[DFT-LDA] GeSb₂Te₄ (#160), 2D sheet, layer number N = 1 (remark: doubtful): conduction band minimum below the vacuum level = 4.4 eV
[DFT (PBE)] Cu2OSe (P-4m2), H substituting for O, under -1.6% of biaxial strain in the (001) plane (on the ordered crystal's own axes), 25% H: a = 3.200 angstrom, unit-cell edge length c = 5.940 angstrom, average nearest-neighbor distance at the 4-coordinate dopant site = 1.834 angstrom, per-atom volume change ΔV/V0 = -0.462 %
[DFT (PBE)] Ge3Si13 (Cm), neutral Ge vacancy (site 3 of 3), 32-atom cell: average outward relaxation of the first-neighbor shell around the defect = -0.246 angstrom, maximum host-atom displacement = 0.321 angstrom
[DFT (PBE)] Rb₂GeSe₃ (#12), I atom occupying a Se lattice site (site 1 of 3), 5.56% I-doped (remark: doubtful): net spin magnetic moment per cell = 1 μ_B
[MACE-MPA-0 (machine-learned potential)] PdPtGeSi (#8): incompressibility = 146 GPa
[DFT-LDA] Cs₂TiBrICl₄(100) slab (#107), thickness t = 11.1 Å: specific surface energy = 0.2 J m-2
[PBEsol+D3(BJ)] alpha-KBH₄(001) slab (#216), thickness t = 10.0 Å: conduction band minimum below the vacuum level = 0.8 eV
[DFT (PBE)] Bi, (11-20) film, about 14 Å thick: workfunction = 4.0 eV
[DFT-LDA] SnGeSe₂ (#11), 2D sheet, layer number N = 1: E_vac − E_VBM = 5.0 eV
[DFT-LDA] Al₄AsPSb₂ (#111) (remark: doubtful: it includes the strain energy of another functional's geometry): mixing energy relative to Al₂AsSb and Al₂PSb in the P4̄m2 structure = 0.942 meV per atom
[PET-OMat-S (machine-learned potential)] Ti (Fm-3m), neutral B interstitial, 27-atom cell, from the pure elements: energy of formation = -0.4 eV
[DFT (PBE)] HfTiO4 (I41md), (110) surface, 7.1 Å film: conduction band minimum below the vacuum level = 5.0 eV
[DFT (PBEsol)] K₅AuAs₂ (#194): heat of formation = -0.4 eV atom⁻¹
[PET-OMat-S (machine-learned potential)] beta-SrSi2 (I41/amd), (110) surface, 4.7 Å film: specific surface energy = 0.6 J m-2
[HSE06@PBE] double perovskite Cs2AgInF6 (Fm-3m), (110) surface, 6.4 Å film: calculated smallest direct gap = 4.468 eV
[PET-OMat-S (machine-learned potential)] Cd2Zn2Se2TeS (P3m1), neutral Zn vacancy (next to 3 S and 1 Se), 32-atom cell, from the pure elements: energy of formation = 2.8 eV
[DFT (PBEsol)] VMoN₂ (#187), neutral vacant vanadium site, 32 atoms/cell: average outward relaxation of the first-neighbor shell around the defect = 0.042 angstrom, maximum host-atom displacement = 0.134 angstrom
[SevenNet-l3i5 (machine-learned potential)] stage-1 LiC₆: heat of formation = -0.1 eV atom⁻¹
[vdW-DF2] Mn₂CoPd (#123): calculated band gap Eg = 0.0 eV
[r2SCAN meta-GGA] NbRu2Al (Fm-3m), (110) surface, 8.7 Å film: specific surface energy = 2.8 J m-2
[rev-vdW-DF2] GeGaSbTe₄ (#160), 2D sheet, layer number N = 1: mean nearest-neighbor separation = 2.882 angstrom, thickness excluding van der Waals radii = 10.78 angstrom, a = 4.139 angstrom
[MACE-MPA-0 (machine-learned potential)] PdZrWS6 (Cm), Se substituting for S (site 3 of 6), 1 in 18 (remark: doubtful: it includes the strain energy of another functional's geometry): energy of substitution = 0.2 eV
[Tersoff (force field)] Si₅Ge₃ (#1): average volume per atom = 19 Å^3/atom
[HSEsol] SnO (#31): calculated smallest direct gap = 2.771 eV; vs lab value: SnO (P4/nmm): smallest direct gap = 2.5 eV